Task: estimate the HSE06@PBE result for NaO (Immm).
Answer: theoretical bandgap energy 3.8 eV

Q: What does DFT-PBE give for Co2FeNi (#25)?
A: The ρ is 8.678 g/cm3, the mean NN distance is 2.473 Å, the lattice parameter along the a axis is 2.503 Å, the b-axis length is 3.533 Å, the lattice parameter c is 5.030 Å and the mean distance d_avg of the 12 nearest atoms from the Fe site is 2.513 Å.